Computed values

BN in F-43m, #216, substitutional Ba on the B site (BaB) by DFT (r2SCAN) (remark: this charge state isn't settled) → net atomic charge of Ba from Bader analysis, defect charge state +3 1.60 e, net atomic charge of Ba from Bader analysis, defect charge state +2 1.61 e, net atomic charge of Ba from Bader analysis, defect charge state +1 1.57 e, net atomic charge of Ba from Bader analysis, defect charge state -1 1.26 e